Calculated properties

With revTPSS, we obtain for LaLuO3 in Pm-3m a mean atomic volume of 14.4 Å^3/atom.